cubic Fe4MnSc [F-43m], neutral point defect Fe_{Mn}, 24-site supercell
functional: r2SCAN+rVV10
N(E) within ~0.4 eV of EF: 1.090 states/eV per atom
spin polarization near the Fermi level: -55.11 %
net μ_spin per cell: 50.47 μ_B
largest atomic spin magnetic moment: 3.822 μ_B

trigonal Sn2CaBa3O9 [P-3m1], neutral point defect V_{Ba} (site 1 of 2), 30-site supercell
functional: v2-sregTM
N(E) within ~0.4 eV of EF: 0.948 states/eV per atom

tetragonal PdRh2Sb [I4/mmm], point defect Ni_{Rh}, 1/16 substitution
functional: r2SCAN+rVV10
N(E) within ~0.4 eV of EF: 0.861 states/eV per atom

Mn5Si3-type Zr5Si3, point defect Ca_{Zr} (8-fold site), dopant: Ca, 5%
functional: r²SCAN
N(E) within ~0.4 eV of EF: 0.508 states/eV per atom

trigonal Nb2Ta3HfN6 [P3m1], neutral point defect V_{Nb} (site 1 of 2), 48-site supercell
functional: r2SCAN+SOC
N(E) within ~0.4 eV of EF: 0.264 states/eV per atom

monoclinic Au5Ca4Si3 [Cm], neutral point defect V_{Si} (site 1 of 3), 36-site supercell
functional: r²SCAN
N(E) within ~0.4 eV of EF: 0.332 states/eV per atom

trigonal In2Te [P-3m1], neutral point defect In_{Te}, 54-site supercell
functional: r2SCAN+SOC
N(E) within ~0.4 eV of EF: 0.289 states/eV per atom

CuAu-type IrNb, point defect Ga_{Nb}, 1/16 substitution
functional: r²SCAN
N(E) within ~0.4 eV of EF: 0.765 states/eV per atom

tetragonal ZrCo2Si2 [I4/mmm], point defect Pd_{Co}, 1/10 substitution
functional: r²SCAN
N(E) within ~0.4 eV of EF: 0.515 states/eV per atom

rhombohedral VTi2Hf2N5 [R-3m], neutral point defect Hf_{V}, 40-site supercell
functional: r2SCAN-L
N(E) within ~0.4 eV of EF: 0.443 states/eV per atom

monoclinic Y8P3S4 [C2/m], neutral point defect V_{P} (site 2 of 2), 30-site supercell
functional: HSE12s
N(E) within ~0.4 eV of EF: 0.364 states/eV per atom

trigonal Al2LaC2 [P-3m1], neutral point defect V_{La}, 30-site supercell
functional: MS-PBEl
N(E) within ~0.4 eV of EF: 0.176 states/eV per atom

tetragonal InPtMg2Sr [I4mm]
functional: HSE03
N(E) within ~0.4 eV of EF: 0.474 states/eV per atom

rhombohedral Ni3PdGeSi3 [R3], neutral point defect V_{Si}, 32-site supercell
functional: GGA-PBEsol
remark: doubtful: the average over energy may be far from the value at the Fermi level itself, and can even change the other way
N(E) within ~0.4 eV of EF: 0.395 states/eV per atom

Y4ScAs5 [I4/m], Ti substituting for Sc, 1 in 4
functional: GGA-PBEsol
N(E) within ~0.4 eV of EF: 0.176 states/eV per atom

orthorhombic PtYSi [Pnma], point defect Lu_{Y}, 1/8 substitution
functional: r²SCAN
N(E) within ~0.4 eV of EF: 0.364 states/eV per atom

PdNi2B [Cmcm], C substituting for B, 1 in 6
functional: HSE
N(E) within ~0.4 eV of EF: 0.361 states/eV per atom

hexagonal SnLaMg [P63/mmc], neutral point defect C_{i}, 36-site supercell
functional: DFT-LDA
N(E) within ~0.4 eV of EF: 0.470 states/eV per atom

tetragonal Pt4Sc5Mg [P4/mmm], neutral point defect Mg_{Sc} (site 1 of 3), 40-site supercell
functional: vdW-DF2
N(E) within ~0.4 eV of EF: 0.776 states/eV per atom

4H-metallic silver
functional: r2SCAN+rVV10+SOC
remark: doubtful: the k-mesh, or the interpolation on it, may be too coarse
N(E) within ~0.4 eV of EF: 0.266 states/eV per atom

rhombohedral Al6CuLa2Si4 [R-3m]
functional: HSE
N(E) within ~0.4 eV of EF: 0.227 states/eV per atom

monoclinic ZnRu2YLa [Cm], point defect Hf_{Y}, 1/6 substitution
functional: HSE
N(E) within ~0.4 eV of EF: 0.475 states/eV per atom

orthorhombic ordered Ge2.5Si4.5C [Pmm2], point defect Ga_{Ge} (next to 1 C), 1/20 substitution
functional: BEEF-vdW
N(E) within ~0.4 eV of EF: 0.084 states/eV per atom

orthorhombic Co4Nb3Ge4 [Immm]
functional: GGA-PBEsol
N(E) within ~0.4 eV of EF: 0.690 states/eV per atom

orthorhombic VMo3Se8 [Pmm2], point defect S_{Se} (site 2 of 4), dopant: S, 12.5%
functional: HSE06+D3(BJ)
N(E) within ~0.4 eV of EF: 0.206 states/eV per atom

orthorhombic Hf2Cr4Ge5 [Ibam], neutral point defect Cr_{Hf}, 44-site supercell
functional: r²SCAN
remark: doubtful
N(E) within ~0.4 eV of EF: 0.631 states/eV per atom
spin polarization near the Fermi level: 19.11 %
net μ_spin per cell: 21.81 μ_B
largest atomic spin magnetic moment: 3.236 μ_B

ZrV4Mo [F-43m], Nb substituting for V, 1 in 16
functional: r²SCAN
N(E) within ~0.4 eV of EF: 1.197 states/eV per atom

Zn2AlTe4 [P-42m], Sn substituting for Al, 1 in 4
functional: DFT-LDA
N(E) within ~0.4 eV of EF: 0.530 states/eV per atom

Hf3ZrSb2As2 [P3m1]
functional: N12
N(E) within ~0.4 eV of EF: 0.292 states/eV per atom

cubic InZnLaCa [F-43m], point defect Pb_{In}, 1/8 substitution
functional: mTASK
N(E) within ~0.4 eV of EF: 0.434 states/eV per atom

trigonal ordered InP0.5Sb0.5 [P-3m1], neutral point defect V_{Sb} (site 1 of 2), 36-site supercell
functional: r²SCAN
N(E) within ~0.4 eV of EF: 0.362 states/eV per atom

rhombohedral Cu4ZrMg3 [R-3m], point defect Mo_{Zr}, 1/4 substitution
functional: BEEF-vdW
N(E) within ~0.4 eV of EF: 0.458 states/eV per atom